Calculated properties

Formula  Symmetry  Method  Result
Y3SnS2  P-3m1  DFT-r2SCAN  electric field gradient Vzz at Sn -16.2 ×10²¹ V/m²; EFG asymmetry parameter η at the Sn site 0.00; electric field gradient Vzz at S -0.89 ×10²¹ V/m²; EFG asymmetry parameter η at the S site 0.00; modulus of the sulfur nuclear quadrupole coupling e²Qq/h 1.49 MHz; max. NQR freq. (S) 0.744 MHz
ZrTi4N6  Cmcm  DFT-r2SCAN  electric field gradient Vzz at Zr 14.4 ×10²¹ V/m²; EFG asymmetry parameter η at the Zr site 0.84; modulus of the zirconium nuclear quadrupole coupling e²Qq/h 61.4 MHz; max. NQR freq. (Zr) 16.7 MHz
TiWSi  Pnma  DFT-r2SCAN  electric field gradient Vzz at Ti 2.13 ×10²¹ V/m²; EFG asymmetry parameter η at the Ti site 0.29; modulus of the titanium nuclear quadrupole coupling e²Qq/h 12.7 MHz; max. NQR freq. (Ti) 2.71 MHz; electric field gradient Vzz at W -18.6 ×10²¹ V/m²; EFG asymmetry parameter η at the W site 0.29
Ag3CuF6  P2_1/c  r2SCAN+U  electric field gradient Vzz at Cu -20.8 ×10²¹ V/m²; EFG asymmetry parameter η at the Cu site 0.47; modulus of the copper nuclear quadrupole coupling e²Qq/h 111 MHz; max. NQR freq. (Cu) 57.4 MHz
ZrTiPd2Cu2In2  P-4m2  DFT-r2SCAN  electric field gradient Vzz at Zr -0.89 ×10²¹ V/m²; EFG asymmetry parameter η at the Zr site 0.00; modulus of the zirconium nuclear quadrupole coupling e²Qq/h 3.77 MHz; max. NQR freq. (Zr) 1.13 MHz; electric field gradient Vzz at Ti 0.66 ×10²¹ V/m²; EFG asymmetry parameter η at the Ti site 0.00
La3BeVS7  P6_3  DFT-r2SCAN  electric field gradient Vzz at La 11.9 ×10²¹ V/m²; EFG asymmetry parameter η at the La site 0.39; modulus of the lanthanum nuclear quadrupole coupling e²Qq/h 59.2 MHz; max. NQR freq. (La) 12.5 MHz; electric field gradient Vzz at Be 0.036 ×10²¹ V/m²; EFG asymmetry parameter η at the Be site 0.18
CsNaBe2F6  C2/c  DFT-r2SCAN  electric field gradient Vzz at Cs -0.25 ×10²¹ V/m²; EFG asymmetry parameter η at the Cs site 0.43; modulus of the cesium nuclear quadrupole coupling e²Qq/h 0.020 MHz; max. NQR freq. (Cs) 0.004 MHz; electric field gradient Vzz at Na -1.16 ×10²¹ V/m²; EFG asymmetry parameter η at the Na site 0.81
C14H20Cl2N2Na2O7S2  C2  r2SCAN+rVV10  electric field gradient Vzz at Na 0.79 ×10²¹ V/m²; EFG asymmetry parameter η at the Na site 0.33; modulus of the sodium nuclear quadrupole coupling e²Qq/h 1.98 MHz; max. NQR freq. (Na) 1.01 MHz; electric field gradient Vzz at N 13.1 ×10²¹ V/m²; EFG asymmetry parameter η at the N site 0.91
Ag2ICl  I-42d  r2SCAN+rVV10  electric field gradient Vzz at Ag -1.98 ×10²¹ V/m²; EFG asymmetry parameter η at the Ag site 0.10; electric field gradient Vzz at I -0.64 ×10²¹ V/m²; EFG asymmetry parameter η at the I site 0.00; modulus of the iodine nuclear quadrupole coupling e²Qq/h 10.6 MHz; max. NQR freq. (I) 3.18 MHz
MnTiS4  P2/m  r2SCAN+rVV10  electric field gradient Vzz at Mn -1.69 ×10²¹ V/m²; EFG asymmetry parameter η at the Mn site 0.72; modulus of the manganese nuclear quadrupole coupling e²Qq/h 13.5 MHz; max. NQR freq. (Mn) 3.74 MHz; electric field gradient Vzz at Ti -1.50 ×10²¹ V/m²; EFG asymmetry parameter η at the Ti site 0.03
NbV4Ru5  P4/mmm  DFT-r2SCAN  electric field gradient Vzz at Nb -2.54 ×10²¹ V/m²; EFG asymmetry parameter η at the Nb site 0.00; modulus of the niobium nuclear quadrupole coupling e²Qq/h 19.7 MHz; max. NQR freq. (Nb) 3.28 MHz
BaMg2Ge2  I4/mmm  DFT-r2SCAN  electric field gradient Vzz at Ba 6.68 ×10²¹ V/m²; EFG asymmetry parameter η at the Ba site 0.00; modulus of the barium nuclear quadrupole coupling e²Qq/h 38.1 MHz; max. NQR freq. (Ba) 19.1 MHz; electric field gradient Vzz at Mg -0.19 ×10²¹ V/m²; EFG asymmetry parameter η at the Mg site 0.00
KBaI2Br  Cmcm  r2SCAN+rVV10  electric field gradient Vzz at K -0.57 ×10²¹ V/m²; EFG asymmetry parameter η at the K site 0.27; modulus of the potassium nuclear quadrupole coupling e²Qq/h 0.830 MHz; max. NQR freq. (K) 0.420 MHz; electric field gradient Vzz at Ba -4.13 ×10²¹ V/m²; EFG asymmetry parameter η at the Ba site 0.52
TiCr2Si6  C222  DFT-r2SCAN  electric field gradient Vzz at Ti -1.90 ×10²¹ V/m²; EFG asymmetry parameter η at the Ti site 0.30; modulus of the titanium nuclear quadrupole coupling e²Qq/h 11.4 MHz; max. NQR freq. (Ti) 2.42 MHz; electric field gradient Vzz at Cr 1.83 ×10²¹ V/m²; EFG asymmetry parameter η at the Cr site 0.87
Y5In2As  I4/mcm  DFT-r2SCAN  electric field gradient Vzz at In -9.58 ×10²¹ V/m²; EFG asymmetry parameter η at the In site 0.31; modulus of the indium nuclear quadrupole coupling e²Qq/h 179 MHz; max. NQR freq. (In) 29.6 MHz; electric field gradient Vzz at As -8.66 ×10²¹ V/m²; EFG asymmetry parameter η at the As site 0.00
ThMgAsN  R-3m  DFT-r2SCAN  electric field gradient Vzz at N -1.23 ×10²¹ V/m²; EFG asymmetry parameter η at the N site 0.00; modulus of the nitrogen nuclear quadrupole coupling e²Qq/h 0.609 MHz; max. NQR freq. (N) 0.456 MHz
hafnium oxide phosphate  Cmce  DFT-r2SCAN  electric field gradient Vzz at Hf -29.3 ×10²¹ V/m²; EFG asymmetry parameter η at the Hf site 0.08; modulus of the hafnium nuclear quadrupole coupling e²Qq/h 2388 MHz; max. NQR freq. (Hf) 511 MHz; electric field gradient Vzz at P 2.69 ×10²¹ V/m²; EFG asymmetry parameter η at the P site 0.82
CaCrSi2O6  C2/c  r2SCAN+U  electric field gradient Vzz at Ca -5.20 ×10²¹ V/m²; EFG asymmetry parameter η at the Ca site 0.58; modulus of the calcium nuclear quadrupole coupling e²Qq/h 5.13 MHz; max. NQR freq. (Ca) 1.06 MHz; electric field gradient Vzz at Cr 9.73 ×10²¹ V/m²; EFG asymmetry parameter η at the Cr site 0.06
Au13Si2  P-1  DFT-r2SCAN  electric field gradient Vzz at Si -1.63 ×10²¹ V/m²; EFG asymmetry parameter η at the Si site 0.62
V5MoAl2  P-4m2  DFT-r2SCAN  electric field gradient Vzz at Mo 19.0 ×10²¹ V/m²; EFG asymmetry parameter η at the Mo site 0.00; modulus of the molybdenum nuclear quadrupole coupling e²Qq/h 10.1 MHz; max. NQR freq. (Mo) 3.03 MHz; electric field gradient Vzz at Al 0.08 ×10²¹ V/m²; EFG asymmetry parameter η at the Al site 0.47
barium monogermanide  I4_1/amd  DFT-r2SCAN  electric field gradient Vzz at Ba -3.94 ×10²¹ V/m²; EFG asymmetry parameter η at the Ba site 0.50; modulus of the barium nuclear quadrupole coupling e²Qq/h 22.5 MHz; max. NQR freq. (Ba) 11.7 MHz; electric field gradient Vzz at Ge -14.0 ×10²¹ V/m²; EFG asymmetry parameter η at the Ge site 0.93
MgMnScS4  C2/c  DFT-r2SCAN  electric field gradient Vzz at Mg -0.36 ×10²¹ V/m²; EFG asymmetry parameter η at the Mg site 0.05; modulus of the magnesium nuclear quadrupole coupling e²Qq/h 1.76 MHz; max. NQR freq. (Mg) 0.526 MHz; electric field gradient Vzz at Mn -0.66 ×10²¹ V/m²; EFG asymmetry parameter η at the Mn site 0.88
NbWCr4  F-43m  DFT-r2SCAN  electric field gradient Vzz at Nb 0.00 ×10²¹ V/m²; electric field gradient Vzz at W 0.00 ×10²¹ V/m²; electric field gradient Vzz at Cr -2.13 ×10²¹ V/m²; EFG asymmetry parameter η at the Cr site 0.00; modulus of the chromium nuclear quadrupole coupling e²Qq/h 7.73 MHz; max. NQR freq. (Cr) 3.86 MHz
Ba2CoCuN  P4/mmm  DFT-r2SCAN  electric field gradient Vzz at N -2.55 ×10²¹ V/m²; EFG asymmetry parameter η at the N site 0.00; modulus of the nitrogen nuclear quadrupole coupling e²Qq/h 1.26 MHz; max. NQR freq. (N) 0.946 MHz